Calculated properties

Within DFT (r2SCAN), a Zn atom (bonded to 4 O; 3.77 Å from the defect) at an O vacancy (charge +2; the missing O was bonded to 4 Zn; nearest metals Zn at 1.9 Å, Zn at 2.0 Å, Zn at 2.1 Å, Zn at 2.9 Å and Zn at 3.3 Å) in amorphous In-Zn oxide (In:Zn = 1:5) (remark: not checked against measurements; a learned potential made the glass; without the cell's charged background, about 0.2 eV higher per unit of positive charge; with the core hole its sign may differ) is found to have an initial-state Zn 1s binding-energy shift (relative to its element's mean in the defect-free film) of -0.06 eV and an initial-state Zn 1s binding-energy shift (relative to the same atom without the defect) of -0.19 eV.
A Zn atom (neighbours O at 1.85, 1.89, 2.07 and 2.13 Å; nearest metal Zn at 2.75 Å) in amorphous In-Ga-Zn oxide (In:Ga:Zn = 2:3:1) (defect-free, quenched sample 8) was studied in DFT (r2SCAN) (remark: not checked against measurements; a learned potential made the glass), where its initial-state Zn 1s binding-energy shift (relative to its element's mean in the defect-free film) equals 0.30 eV.
Within DFT (r2SCAN), a Zn atom (bonded to 4 O; 2.86 Å from the defect) at an O vacancy holding two H (charge +2; as one H on metal and a hydroxyl; the missing O was bonded to 3 Ga; nearest metals Ga at 1.5 Å, Zn at 2.9 Å, Ga at 3.0 Å, Ga at 3.0 Å and Ga at 3.0 Å) in amorphous In-Ga-Zn oxide (In:Ga:Zn = 1:4:1) (remark: not checked against measurements; a learned potential made the glass; includes a lasting rearrangement of the glass; without the cell's charged background, about 0.2 eV higher per unit of positive charge; with the core hole its sign may differ) is found to have an initial-state Zn 1s binding-energy shift (relative to its element's mean in the defect-free film) of 0.01 eV and an initial-state Zn 1s binding-energy shift (relative to the same atom without the defect) of 0.06 eV.
A Zn atom (bonded to 4 O; 2.72 Å from the defect) at an O vacancy (charge 0; the missing O was bonded to 1 Ga and 3 Zn; nearest metals Ga at 1.5 Å, Zn at 1.6 Å, Zn at 2.7 Å, Zn at 2.8 Å and Zn at 3.1 Å) in amorphous oxide of Ga and Zn in the atomic ratio 1:5 was studied in DFT (r2SCAN) (remark: not checked against measurements; a learned potential made the glass; with the core hole its sign may differ), where its initial-state Zn 1s binding-energy shift (relative to its element's mean in the defect-free film) equals 0.29 eV and its initial-state Zn 1s binding-energy shift (relative to the same atom without the defect) equals 0.14 eV.
Within DFT (r2SCAN), a Zn atom (bonded to 4 O; 3.68 Å from the defect) at an O vacancy (charge 0; the missing O was bonded to 2 In, 1 Ga and 1 Zn; nearest metals In at 1.7 Å, Zn at 1.9 Å, Ga at 2.1 Å, In at 2.7 Å and Zn at 3.7 Å) in amorphous 2:1:3 indium-gallium-zinc oxide (remark: not checked against measurements; a learned potential made the glass; with the core hole its sign may differ) is found to have an initial-state Zn 1s binding-energy shift (relative to its element's mean in the defect-free film) of 0.00 eV and an initial-state Zn 1s binding-energy shift (relative to the same atom without the defect) of 0.07 eV.
A Zn atom (bonded to 4 O; 3.41 Å from the defect) at an O vacancy holding one H (charge +1; as H on metal; the missing O was bonded to 2 Ga and 1 Zn; nearest metals Ga at 1.7 Å, Zn at 2.0 Å, Ga at 2.5 Å, Zn at 2.9 Å and Ga at 3.1 Å) in amorphous oxide of Ga and Zn in the atomic ratio 2:1 was studied in DFT (r2SCAN) (remark: not checked against measurements; a learned potential made the glass; includes a lasting rearrangement of the glass; without the cell's charged background, about 0.2 eV higher per unit of positive charge; with the core hole its sign may differ), where its initial-state Zn 1s binding-energy shift (relative to its element's mean in the defect-free film) equals 0.08 eV and its initial-state Zn 1s binding-energy shift (relative to the same atom without the defect) equals 0.01 eV.
Within DFT (r2SCAN), a Zn atom (bonded to 5 O; 3.00 Å from the defect) at interstitial H (charge -1; as H on metal; nearest metals In at 1.8 Å, In at 1.9 Å, Zn at 2.9 Å, Zn at 3.0 Å and Zn at 3.2 Å) in amorphous oxide of In and Zn in the atomic ratio 1:1 (remark: not checked against measurements; a learned potential made the glass; usually not the lowest form at this charge; without the cell's charged background, about 0.2 eV higher per unit of positive charge; with the core hole its sign may differ) is found to have an initial-state Zn 1s binding-energy shift (relative to its element's mean in the defect-free film) of -0.14 eV and an initial-state Zn 1s binding-energy shift (relative to the same atom without the defect) of -0.06 eV.
A Zn atom (bonded to 4 O; 2.37 Å from the defect) at interstitial H (charge +1; as a hydroxyl; nearest metals Zn at 2.4 Å, Ga at 2.4 Å, Zn at 2.5 Å, Zn at 2.7 Å and Ga at 2.9 Å) in amorphous Ga-Zn oxide (Ga:Zn = 1:2) was studied in DFT (r2SCAN) (remark: not checked against measurements; a learned potential made the glass; without the cell's charged background, about 0.2 eV higher per unit of positive charge; with the core hole its sign may differ), where its initial-state Zn 1s binding-energy shift (relative to its element's mean in the defect-free film) equals -0.29 eV and its initial-state Zn 1s binding-energy shift (relative to the same atom without the defect) equals 0.07 eV.
Within DFT (r2SCAN), a Zn atom (bonded to 3 O; to 4 O without the defect; 2.66 Å from the defect) at an O vacancy (charge +2; the missing O was bonded to 4 Zn; nearest metals Zn at 2.3 Å, Zn at 2.5 Å, Zn at 2.7 Å, Zn at 2.7 Å and Ga at 3.3 Å) in amorphous Ga-Zn oxide (Ga:Zn = 1:1) (remark: not checked against measurements; a learned potential made the glass; without the cell's charged background, about 0.2 eV higher per unit of positive charge; with the core hole its sign may differ) is found to have an initial-state Zn 1s binding-energy shift (relative to its element's mean in the defect-free film) of 0.83 eV and an initial-state Zn 1s binding-energy shift (relative to the same atom without the defect) of 0.75 eV.
Within DFT (r2SCAN), a Zn atom (bonded to 4 O; to 5 O without the defect; 2.53 Å from the defect) at an O vacancy (charge +2; the missing O was bonded to 4 Zn; nearest metals Zn at 2.5 Å, Zn at 2.6 Å, Zn at 2.6 Å, Zn at 2.9 Å and Zn at 3.0 Å) in amorphous In-Ga-Zn oxide (In:Ga:Zn = 5:1:6) (remark: not checked against measurements; a learned potential made the glass; without the cell's charged background, about 0.2 eV higher per unit of positive charge; with the core hole its sign may differ) is found to have an initial-state Zn 1s binding-energy shift (relative to its element's mean in the defect-free film) of 0.40 eV and an initial-state Zn 1s binding-energy shift (relative to the same atom without the defect) of 0.42 eV.
Within DFT (r2SCAN), a Zn atom (bonded to 4 O; to 5 O without the defect; 3.82 Å from the defect) at interstitial H (charge -1; as H on metal; nearest metals Zn at 1.7 Å, Zn at 1.7 Å, Ga at 2.9 Å, Zn at 3.1 Å and Ga at 3.4 Å) in amorphous In-Ga-Zn oxide (In:Ga:Zn = 1:3:6) (remark: not checked against measurements; a learned potential made the glass; usually not the lowest form at this charge; without the cell's charged background, about 0.2 eV higher per unit of positive charge; with the core hole its sign may differ) is found to have an initial-state Zn 1s binding-energy shift (relative to its element's mean in the defect-free film) of 0.07 eV and an initial-state Zn 1s binding-energy shift (relative to the same atom without the defect) of 0.16 eV.
A Zn atom (bonded to 5 O; to 4 O without the defect; 2.23 Å from the defect) at interstitial H (charge -1; as a hydroxyl; nearest metals Zn at 2.2 Å, Zn at 2.4 Å, Zn at 2.5 Å, In at 2.7 Å and In at 2.7 Å) in amorphous oxide of In and Zn in the atomic ratio 1:2 was studied in DFT (r2SCAN) (remark: not checked against measurements; a learned potential made the glass; metals trap two of the electrons, and in HSE06 such forms are almost never as stable as charge +1; includes a lasting rearrangement of the glass; without the cell's charged background, about 0.2 eV higher per unit of positive charge; with the core hole its sign may differ), where its initial-state Zn 1s binding-energy shift (relative to its element's mean in the defect-free film) equals -0.11 eV and its initial-state Zn 1s binding-energy shift (relative to the same atom without the defect) equals -0.15 eV.
Within DFT (r2SCAN), a Zn atom (neighbours O at 1.93, 1.98, 1.99 and 2.02 Å; nearest metal In at 2.93 Å) in amorphous 3:2:1 indium-gallium-zinc oxide (quenched structure 7, no defects) (remark: not checked against measurements; a learned potential made the glass) is found to have an initial-state Zn 1s binding-energy shift (relative to its element's mean in the defect-free film) of 0.25 eV.
Within DFT (r2SCAN), a Zn atom (bonded to 4 O; 3.98 Å from the defect) at an O vacancy with one H 2.3 Å away (charge +1; as H on metal; the missing O was bonded to 1 In, 1 Ga and 2 Zn; the metals nearest to the vacant site are Ga at 2.0 Å, Zn at 2.2 Å, Zn at 2.4 Å, In at 3.0 Å and Ga at 3.1 Å) in am-InGaZnO<sub>4</sub> (remark: not checked against measurements; a learned potential made the glass; without the cell's charged background, about 0.2 eV higher per unit of positive charge; with the core hole its sign may differ) is found to have an initial-state Zn 1s binding-energy shift (relative to its element's mean in the defect-free film) of -0.13 eV and an initial-state Zn 1s binding-energy shift (relative to the same atom without the defect) of -0.43 eV.
A Zn atom (bonded to 4 O; 2.81 Å from the defect) at an O vacancy (charge +2; the missing O was bonded to 2 In and 2 Zn; nearest metals In at 2.1 Å, Zn at 2.4 Å, In at 2.6 Å, Zn at 2.8 Å and Zn at 2.8 Å) in amorphous In-Ga-Zn oxide (In:Ga:Zn = 5:1:3) was studied in DFT (r2SCAN) (remark: not checked against measurements; a learned potential made the glass; includes a lasting rearrangement of the glass; without the cell's charged background, about 0.2 eV higher per unit of positive charge; with the core hole its sign may differ), where its initial-state Zn 1s binding-energy shift (relative to its element's mean in the defect-free film) equals -0.22 eV and its initial-state Zn 1s binding-energy shift (relative to the same atom without the defect) equals -0.17 eV.
A Zn atom (bonded to 4 O; 3.30 Å from the defect) at an O vacancy (charge +2; the missing O was bonded to 1 In and 3 Zn; nearest metals Zn at 2.2 Å, Zn at 2.4 Å, Zn at 2.4 Å, In at 2.6 Å and Zn at 3.1 Å) in amorphous oxide of In and Zn in the atomic ratio 1:3 was studied in DFT (r2SCAN) (remark: not checked against measurements; a learned potential made the glass; without the cell's charged background, about 0.2 eV higher per unit of positive charge; with the core hole its sign may differ), where its initial-state Zn 1s binding-energy shift (relative to its element's mean in the defect-free film) equals 0.21 eV and its initial-state Zn 1s binding-energy shift (relative to the same atom without the defect) equals 0.03 eV.